Relaxed structures from a DFT study of Ca on Al's site at the threading mixed (a+c) dislocation in AlN (P63mc)

They can include metastable forms and reference structures, such as a clean host or a free molecule. Learned potentials proposed many of the starting structures, and made any amorphous part.

The defect in the dipole's cell (Al335CaN336, charge -1), relaxed in r2SCAN:
672
Lattice="18.421 -18.8895 1.8583 18.7425 18.8895 -2.6399 0 0 9.9566" pbc="T T T"
N 16.726 11.711 -1.472
N 22.896 11.657 -1.544
Al 27.497 7.225 -1.394
N 19.835 11.701 -1.427
N 15.456 14.442 -1.402
Al 25.941 9.85 -1.262
N 21.568 14.381 -1.28
Al 13.495 9.954 -1.166
N 18.499 14.435 -1.242
Al 24.437 7.208 -1.075
Al 26.072 4.579 -1.038
Al 15.111 7.206 -1.005
Al 22.875 9.874 -0.998
Al 24.462 12.519 -1.016
N 20.398 17.108 -0.974
N 17.313 17.182 -0.958
Al 18.262 7.213 -0.886
Al 21.368 7.204 -0.91
Al 16.66 9.912 -0.943
Al 19.785 9.9 -0.894
Al 15.178 12.676 -0.943
Al 27.875 2.025 -0.778
Al 16.834 4.516 -0.8
Al 19.959 4.519 -0.77
Al 23.037 4.521 -0.841
Al 18.298 12.615 -0.801
Al 21.405 12.575 -0.823
Al 31.37 1.283 -0.713
Al 24.835 1.852 -0.678
Al 34.494 1.006 -0.626
Al 18.677 1.821 -0.579
Al 21.762 1.821 -0.605
Al 16.942 15.337 -0.613
Al 20.076 15.292 -0.576
Al 29.571 -0.501 -0.544
Al 23.574 -0.877 -0.391
Al 26.641 -0.8 -0.405
N 31.87 4.664 -0.276
Al 18.905 18.018 -0.274
Al 9.441 0.452 -0.072
Al 33.42 3.712 -0.083
Al 28.501 -3.497 0.01
N 7.099 4.412 -0.015
Al 6.553 0.776 0.055
Al 3.496 0.868 0.063
Al 13.178 -3.685 0.242
N 8.838 7.094 0.299
Al 5.433 3.536 0.389
N 29.036 4.59 0.372
N 10.411 9.915 0.449
Al 30.259 -6.163 0.471
N 10.378 4.265 0.479
N 27.456 7.231 0.485
N 8.721 -4.673 0.64
Al 8.623 3.431 0.602
N 11.968 7.112 0.648
N 25.906 9.872 0.622
Al 11.769 -6.379 0.719
Al 7.197 6.205 0.699
N 7.175 -7.281 0.798
Al 30.606 3.746 0.804
N 26.061 4.556 0.843
N 24.42 7.208 0.812
N 13.526 9.942 0.753
Ca 31.821 -3.496 0.864
N 32.689 -1.355 0.924
Al 29.039 6.362 0.905
N 15.128 7.19 0.909
N 22.855 9.887 0.894
N 24.418 12.556 0.871
Al 10.26 -9.028 0.989
Al 10.275 -3.884 1.009
N 13.679 4.408 0.962
Al 10.367 6.123 1.039
N 18.271 7.207 1.018
N 21.368 7.201 0.986
N 16.668 9.923 0.965
N 19.782 9.906 1.007
N 15.17 12.692 0.98
N 27.912 1.947 1.108
N 16.855 4.494 1.108
N 19.974 4.506 1.13
N 23.045 4.509 1.052
Al 27.48 8.991 1.05
N 18.294 12.628 1.104
N 21.378 12.598 1.074
Al 8.746 -6.421 1.211
N 5.826 -4.578 1.17
N 31.339 1.562 1.175
N 24.855 1.827 1.221
Al 11.943 8.974 1.186
N 29.581 -0.525 1.334
N 34.509 1.101 1.28
N 12.501 1.609 1.329
N 15.604 1.761 1.314
N 18.698 1.801 1.323
N 21.782 1.804 1.296
Al 25.991 6.341 1.318
Al 13.548 11.78 1.339
N 20.036 15.329 1.325
N 16.944 15.38 1.309
Al 27.636 3.74 1.399
Al 13.559 6.258 1.414
Al 24.412 8.982 1.377
N 7.796 -1.973 1.501
N 20.516 -0.906 1.529
N 23.594 -0.897 1.509
N 26.653 -0.823 1.488
Al 12.161 3.439 1.539
Al 22.931 6.306 1.547
Al 15.081 9.023 1.455
Al 22.911 11.652 1.543
N 4.731 -1.836 1.606
N 11.318 -1.336 1.634
N 14.349 -0.997 1.638
N 17.434 -0.918 1.569
Al 34.279 -0.746 1.635
Al 24.618 3.634 1.643
Al 16.716 6.316 1.595
Al 19.841 6.313 1.635
Al 18.223 9.015 1.582
Al 21.333 8.992 1.555
Al 16.698 11.737 1.593
Al 19.828 11.692 1.65
N 18.872 18.065 1.624
N 22.328 -14.388 1.712
N 19.214 -14.333 1.732
Al 7.385 -3.754 1.733
N 22.324 -3.616 1.727
Al 15.322 3.583 1.716
Al 15.298 14.505 1.721
N 19.235 -3.613 1.754
N 25.436 -3.589 1.781
Al 31.347 -0.435 1.756
N 9.415 0.483 1.791
Al 18.451 3.615 1.775
Al 21.55 3.613 1.752
N 33.391 3.824 1.793
Al 18.455 14.405 1.82
Al 21.548 14.359 1.803
Al 18.84 -17.972 1.949
N 16.161 -14.263 1.896
N 20.936 -11.685 1.875
N 24.082 -11.738 1.929
N 22.549 -9.021 1.932
N 20.935 -6.316 1.874
N 24.058 -6.322 1.904
N 16.171 -3.634 1.868
N 28.563 -3.429 1.887
N 6.562 0.816 1.945
Al 23.365 0.919 1.933
Al 26.453 0.997 1.872
Al 29.518 1.344 1.902
N 17.84 -11.641 1.981
N 19.432 -8.99 1.963
N 25.695 -9.031 2.048
N 17.841 -6.307 1.966
Al 4.396 -3.645 1.982
Al 14.126 0.834 2.011
N 3.516 0.899 1.962
Al 17.195 0.899 1.991
Al 20.278 0.908 1.973
Al 33.029 2.05 2.037
N 16.345 -8.979 2.141
N 27.213 -6.259 2.069
N 13.153 -3.761 2.108
Al 17.294 17.136 2.107
Al 20.368 17.078 2.101
Al 20.735 -15.296 2.217
N 14.779 -6.342 2.194
Al 19.014 -1.801 2.208
Al 22.096 -1.799 2.178
Al 25.19 -1.762 2.179
Al 28.287 -1.632 2.152
Al 11.174 0.52 2.178
Al 17.67 -15.252 2.303
N 14.771 -11.609 2.266
Al 15.945 -1.824 2.286
Al 9.484 -1.485 2.334
Al 6.344 -1.02 2.281
Al 3.244 -0.923 2.336
N 5.456 3.571 2.296
Al 22.477 -12.617 2.425
Al 20.805 -4.506 2.375
Al 23.916 -4.498 2.388
Al 12.897 -1.971 2.399
Al 19.378 -12.579 2.457
Al 20.985 -9.902 2.514
N 13.269 -8.976 2.462
Al 19.405 -7.199 2.527
Al 22.505 -7.212 2.489
N 30.437 -6.093 2.45
Al 17.737 -4.505 2.457
Al 27.103 -4.398 2.503
N 8.638 3.434 2.492
Al 17.903 -9.877 2.627
Al 24.107 -9.93 2.551
Al 25.648 -7.193 2.583
N 11.718 -6.348 2.597
N 30.433 3.752 2.587
N 7.223 6.219 2.607
Al 16.323 -12.533 2.656
N 11.732 -11.605 2.688
Al 27.248 -9.947 2.743
Al 16.346 -7.203 2.7
Al 14.718 -4.553 2.66
Al 8.192 1.592 2.65
Al 5.111 1.741 2.657
Al 2.03 1.804 2.662
Al 28.805 -7.104 2.838
N 10.149 -3.667 2.779
N 28.958 6.37 2.787
Al 14.842 -9.858 2.893
N 10.21 -9.003 2.87
Al 31.968 4.646 2.851
N 27.426 8.98 2.935
Al 13.299 -7.213 3.021
Al 7.099 4.372 3.047
N 10.42 6.119 2.961
Al 13.296 -12.504 3.059
N 8.693 -6.368 3.089
Al 11.707 -4.56 3.112
N 11.978 8.952 3.103
N 32.21 -3.364 3.22
N 25.931 6.314 3.205
Al 11.792 -9.865 3.282
Al 30.628 -4.363 3.287
N 27.526 3.676 3.265
N 13.588 6.238 3.325
N 24.373 8.967 3.266
N 13.563 11.774 3.255
N 12.143 3.446 3.431
N 22.89 6.282 3.442
Al 8.806 7.08 3.358
N 15.102 9.012 3.365
N 22.896 11.657 3.434
Al 10.265 -7.256 3.461
N 34.247 -0.731 3.527
N 24.551 3.594 3.535
Al 29.09 4.629 3.475
N 16.714 6.298 3.501
N 19.818 6.294 3.535
N 18.226 9.009 3.484
N 21.316 8.984 3.452
Al 10.374 9.891 3.503
N 16.721 11.739 3.501
N 7.288 -3.669 3.599
N 31.321 -0.475 3.624
N 15.301 3.56 3.623
Al 10.42 4.293 3.563
Al 27.491 7.234 3.584
N 19.836 11.7 3.551
N 18.418 3.588 3.678
N 21.503 3.581 3.651
Al 11.951 7.123 3.709
Al 25.939 9.852 3.716
N 18.493 14.424 3.727
N 21.567 14.378 3.698
N 15.362 14.503 3.663
Al 8.839 -4.632 3.757
N 23.318 0.88 3.834
N 26.415 0.951 3.774
N 29.503 1.309 3.786
Al 13.507 9.938 3.822
N 18.858 -17.933 3.85
Al 7.223 -7.266 3.894
N 4.334 -3.6 3.874
N 14.101 0.798 3.906
N 17.16 0.865 3.89
N 20.235 0.874 3.873
N 33.021 2.075 3.915
Al 26.069 4.579 3.942
Al 24.436 7.208 3.903
Al 32.64 -1.645 3.985
Al 13.656 4.452 4.023
Al 15.115 7.203 3.976
Al 16.66 9.923 4.032
Al 22.875 9.873 3.98
Al 24.462 12.52 3.962
Al 15.156 12.658 4.047
N 20.398 17.104 4.003
N 17.323 17.171 4.01
N 20.753 -15.265 4.119
N 18.973 -1.834 4.107
N 22.058 -1.832 4.078
N 25.157 -1.8 4.081
N 28.259 -1.698 4.066
N 11.155 0.55 4.053
Al 23.037 4.521 4.137
Al 18.261 7.216 4.092
Al 21.368 7.204 4.068
Al 19.787 9.899 4.086
N 17.678 -15.204 4.198
N 15.904 -1.863 4.181
N 9.428 -1.381 4.236
N 6.29 -0.966 4.183
N 3.196 -0.876 4.236
Al 27.876 2.03 4.208
Al 16.835 4.516 4.179
Al 19.959 4.52 4.208
Al 18.304 12.609 4.183
Al 21.406 12.573 4.156
N 22.488 -12.595 4.328
Al 5.837 -4.602 4.267
N 17.694 -4.532 4.349
N 20.775 -4.529 4.274
N 23.898 -4.524 4.293
N 12.88 -2.025 4.278
Al 34.487 1.002 4.331
Al 31.384 1.284 4.3
Al 24.838 1.85 4.302
N 19.378 -12.553 4.353
N 20.978 -9.893 4.413
N 19.379 -7.206 4.423
N 22.492 -7.221 4.393
N 27.085 -4.458 4.427
Al 29.584 -0.501 4.433
Al 12.502 1.676 4.399
Al 15.589 1.793 4.389
Al 18.679 1.821 4.399
Al 21.764 1.82 4.374
Al 16.991 15.347 4.383
Al 20.078 15.289 4.402
N 16.31 -12.498 4.541
N 17.883 -9.865 4.519
N 24.113 -9.929 4.458
N 25.648 -7.215 4.497
N 14.657 -4.587 4.544
N 8.143 1.655 4.541
Al 17.378 -17.013 4.584
N 16.304 -7.212 4.589
Al 7.742 -2.048 4.599
Al 17.421 -0.893 4.647
Al 20.501 -0.888 4.606
Al 23.584 -0.879 4.587
Al 26.662 -0.81 4.569
N 1.99 1.849 4.561
N 5.073 1.788 4.556
N 27.267 -9.97 4.656
N 28.819 -7.169 4.748
Al 4.698 -1.869 4.683
Al 11.288 -1.216 4.729
Al 14.337 -0.953 4.713
N 31.898 4.701 4.716
Al 18.911 18.017 4.707
Al 19.252 -14.364 4.816
Al 22.347 -14.417 4.787
N 14.807 -9.851 4.778
Al 19.227 -3.594 4.833
Al 22.315 -3.599 4.8
Al 25.437 -3.569 4.842
N 13.259 -12.475 4.938
N 13.242 -7.235 4.905
Al 9.441 0.451 4.907
Al 33.426 3.717 4.903
Al 16.22 -14.295 4.991
Al 20.951 -11.696 4.954
Al 24.076 -11.75 4.998
Al 19.445 -8.986 5.045
Al 22.545 -9.017 5.007
Al 17.85 -6.293 5.049
Al 20.931 -6.303 4.952
Al 24.044 -6.307 4.977
N 11.622 -4.637 4.98
Al 16.172 -3.607 4.953
Al 6.552 0.775 5.033
Al 3.495 0.867 5.042
N 7.097 4.409 4.962
Al 17.878 -11.652 5.069
Al 25.673 -9.031 5.114
Al 27.186 -6.256 5.137
N 30.312 -4.373 5.073
Al 28.601 -3.48 5.064
N 11.743 -9.874 5.163
Al 16.375 -8.973 5.23
Al 13.179 -3.684 5.219
N 10.207 -7.282 5.34
Al 14.801 -6.321 5.287
N 28.991 4.64 5.333
N 8.834 7.085 5.274
Al 14.832 -11.618 5.356
Al 5.432 3.534 5.367
N 10.396 9.884 5.417
Al 30.346 -6.216 5.525
N 10.377 4.262 5.456
N 27.446 7.246 5.465
Al 13.314 -8.985 5.556
N 8.721 -4.671 5.618
Al 8.621 3.429 5.579
N 11.967 7.105 5.626
N 25.902 9.878 5.601
Al 11.769 -6.377 5.697
Al 30.571 3.87 5.726
Al 7.194 6.2 5.677
N 13.524 9.929 5.738
Al 11.788 -11.623 5.786
N 7.174 -7.279 5.776
N 26.058 4.558 5.823
N 24.417 7.21 5.79
N 32.658 -1.557 5.913
N 13.679 4.406 5.94
Al 29.026 6.394 5.891
N 15.129 7.186 5.888
N 16.669 9.918 5.938
N 22.853 9.888 5.873
N 24.415 12.558 5.85
N 15.16 12.654 5.948
Al 10.257 -9.024 5.966
Al 10.275 -3.882 5.987
N 23.044 4.509 6.03
Al 10.364 6.118 6.017
N 18.272 7.206 5.995
N 21.367 7.202 5.964
Al 27.475 9.002 6.032
N 19.781 9.907 5.986
N 5.825 -4.578 6.148
N 27.923 1.955 6.091
N 16.855 4.493 6.087
N 19.974 4.505 6.108
N 18.288 12.628 6.088
N 21.376 12.598 6.052
Al 8.745 -6.42 6.189
Al 32.338 -3.374 6.162
N 34.501 1.06 6.234
N 31.405 1.412 6.197
N 24.859 1.826 6.199
Al 11.938 8.966 6.165
N 29.557 -0.547 6.308
N 12.501 1.608 6.307
N 15.604 1.761 6.292
N 18.698 1.801 6.301
N 21.784 1.803 6.274
Al 25.986 6.344 6.297
Al 13.517 11.78 6.331
N 20.032 15.327 6.301
N 16.947 15.39 6.27
Al 27.634 3.748 6.385
Al 13.558 6.256 6.392
Al 15.079 9.021 6.433
Al 24.41 8.984 6.355
N 17.337 -16.977 6.479
N 7.796 -1.973 6.479
N 17.434 -0.918 6.547
N 20.516 -0.906 6.507
N 23.594 -0.898 6.486
N 26.655 -0.836 6.464
Al 12.16 3.438 6.517
Al 22.93 6.307 6.526
Al 21.332 8.992 6.534
Al 22.909 11.653 6.522
N 4.731 -1.837 6.584
N 11.318 -1.336 6.612
N 14.349 -0.997 6.616
Al 34.285 -0.776 6.579
Al 24.617 3.633 6.621
Al 16.716 6.314 6.574
Al 19.84 6.312 6.613
Al 18.223 9.013 6.56
Al 16.693 11.724 6.578
Al 19.826 11.693 6.631
N 18.875 18.064 6.604
N 22.328 -14.388 6.69
N 19.215 -14.332 6.711
Al 7.385 -3.754 6.711
N 19.236 -3.612 6.732
N 22.326 -3.616 6.702
N 25.44 -3.593 6.746
Al 31.32 -0.51 6.722
Al 15.322 3.582 6.695
Al 21.55 3.612 6.73
Al 15.31 14.455 6.694
N 16.171 -3.633 6.846
N 9.415 0.483 6.769
Al 26.462 0.993 6.845
Al 18.451 3.615 6.753
N 33.4 3.79 6.774
Al 18.449 14.408 6.814
Al 21.546 14.359 6.782
Al 18.839 -17.973 6.927
N 16.164 -14.258 6.876
N 20.936 -11.685 6.854
N 24.08 -11.741 6.907
N 19.432 -8.989 6.941
N 22.548 -9.021 6.91
N 17.843 -6.306 6.944
N 20.935 -6.316 6.852
N 24.056 -6.324 6.882
N 6.562 0.815 6.923
N 3.515 0.898 6.94
Al 23.367 0.918 6.911
Al 29.551 1.35 6.869
N 17.842 -11.639 6.96
N 25.689 -9.038 7.024
N 27.204 -6.28 7.046
Al 4.396 -3.646 6.961
N 28.588 -3.475 6.953
Al 14.127 0.833 6.989
Al 17.195 0.899 6.969
Al 20.279 0.908 6.95
Al 33.038 2.01 7.013
N 16.347 -8.974 7.119
N 13.153 -3.76 7.086
Al 17.3 17.136 7.096
Al 20.37 17.077 7.081
Al 20.735 -15.296 7.195
N 14.778 -11.597 7.241
N 14.78 -6.341 7.171
Al 19.014 -1.801 7.186
Al 22.095 -1.799 7.155
Al 25.184 -1.765 7.155
Al 28.274 -1.632 7.151
Al 11.174 0.52 7.156
Al 17.671 -15.251 7.282
Al 15.945 -1.824 7.264
Al 9.484 -1.485 7.313
Al 6.344 -1.02 7.259
Al 3.245 -0.924 7.314
N 5.455 3.569 7.274
Al 19.378 -12.578 7.436
Al 22.475 -12.619 7.404
N 13.271 -8.972 7.441
N 30.387 -6.233 7.401
Al 17.737 -4.504 7.435
Al 20.805 -4.506 7.352
Al 23.911 -4.498 7.363
Al 12.897 -1.971 7.378
Al 20.984 -9.902 7.492
Al 24.103 -9.935 7.53
Al 19.405 -7.198 7.506
Al 22.502 -7.213 7.468
Al 27.052 -4.427 7.492
N 8.636 3.433 7.47
N 30.433 3.712 7.497
Al 16.324 -12.53 7.633
Al 17.904 -9.876 7.605
Al 25.637 -7.204 7.564
N 11.719 -6.346 7.576
Al 14.719 -4.552 7.638
Al 8.192 1.592 7.628
Al 5.111 1.74 7.635
Al 2.029 1.803 7.64
N 7.22 6.216 7.586
N 11.731 -11.597 7.666
Al 27.24 -9.963 7.719
Al 16.347 -7.2 7.679
N 10.208 -8.998 7.848
Al 28.779 -7.158 7.826
N 10.149 -3.666 7.757
Al 31.969 4.61 7.815
N 28.967 6.351 7.773
N 8.837 8.907 7.777
Al 14.846 -9.851 7.872
Al 30.285 -4.36 7.888
N 10.418 6.116 7.94
N 27.429 8.975 7.915
Al 13.307 -12.473 8.044
Al 13.299 -7.21 8
N 32.158 -3.452 8.035
Al 7.099 4.37 8.026
N 8.692 -6.366 8.068
Al 11.707 -4.559 8.09
N 11.969 8.949 8.082
N 25.932 6.314 8.182
N 24.373 8.967 8.244
N 13.52 11.802 8.248
Al 11.791 -9.856 8.26
N 27.534 3.679 8.25
N 13.586 6.237 8.303
Al 8.803 7.075 8.338
N 15.094 9.016 8.344
Al 10.265 -7.253 8.439
N 12.143 3.445 8.41
N 22.891 6.283 8.42
N 21.315 8.984 8.43
N 34.275 -0.718 8.464
N 24.553 3.595 8.513
Al 10.42 4.293 8.542
Al 29.122 4.599 8.466
N 16.712 6.299 8.48
N 19.819 6.293 8.513
N 18.227 9.003 8.464
Al 10.362 9.878 8.49
N 7.288 -3.668 8.577
N 31.298 -0.505 8.585
N 15.301 3.559 8.601
N 21.503 3.581 8.629
Al 8.839 -4.63 8.735
N 26.407 0.954 8.746
N 29.498 1.303 8.75
N 18.417 3.588 8.657
Al 11.95 7.122 8.687
N 18.858 -17.939 8.828
N 23.314 0.882 8.812
Al 7.221 -7.263 8.874
N 4.332 -3.6 8.852
N 14.1 0.797 8.884
N 17.159 0.864 8.868
N 20.233 0.875 8.851
N 33.025 2.054 8.892
N 28.227 -1.677 9.043
Al 32.697 -1.528 9.017
N 11.155 0.549 9.031
Al 13.656 4.452 9.001
N 20.752 -15.267 9.097
N 18.969 -1.834 9.085
N 22.05 -1.831 9.056
N 25.14 -1.799 9.057
N 17.676 -15.217 9.175
Al 5.836 -4.6 9.246
N 15.902 -1.863 9.16
N 9.428 -1.381 9.214
N 6.29 -0.965 9.161
N 3.197 -0.876 9.214
N 19.376 -12.557 9.332
N 22.486 -12.597 9.306
N 17.69 -4.534 9.328
N 20.765 -4.53 9.251
N 23.868 -4.525 9.268
N 12.879 -2.026 9.256
N 20.976 -9.895 9.391
N 24.108 -9.933 9.437
N 19.375 -7.208 9.401
N 22.485 -7.224 9.371
N 26.973 -4.472 9.387
Al 12.502 1.676 9.377
Al 15.588 1.793 9.367
N 16.307 -12.506 9.519
N 17.88 -9.869 9.497
N 25.629 -7.226 9.475
N 14.655 -4.588 9.522
N 8.143 1.656 9.519
N 1.991 1.849 9.539
N 5.073 1.789 9.534
Al 17.37 -17.029 9.555
N 16.301 -7.215 9.568
Al 7.742 -2.047 9.578
Al 17.419 -0.893 9.625
Al 20.497 -0.887 9.585
N 28.767 -7.213 9.738
N 30.008 -4.485 9.675
Al 4.698 -1.869 9.662
Al 11.288 -1.216 9.708
Al 14.336 -0.953 9.692
Al 19.25 -14.369 9.793
Al 22.346 -14.418 9.765
N 14.805 -9.859 9.758
Al 19.221 -3.595 9.812
Al 22.299 -3.598 9.78
Al 25.391 -3.566 9.832
N 13.26 -12.494 9.92
Al 20.949 -11.699 9.932
N 13.241 -7.238 9.884
Al 20.927 -6.304 9.93
Al 16.17 -3.608 9.932
Al 16.22 -14.306 9.968
Al 24.074 -11.752 9.976
Al 17.875 -11.657 10.047
Al 19.443 -8.988 10.023
Al 22.542 -9.019 9.985
Al 17.847 -6.294 10.028
Al 24.034 -6.308 9.954
N 11.622 -4.639 9.958
N 11.744 -9.881 10.141
Al 25.669 -9.035 10.093
Al 27.159 -6.253 10.111
Al 16.373 -8.977 10.209
Al 14.831 -11.628 10.339
N 10.207 -7.284 10.319
Al 14.8 -6.323 10.266
Al 13.314 -8.989 10.535
Al 11.793 -11.631 10.768
N 17.336 -16.981 11.453
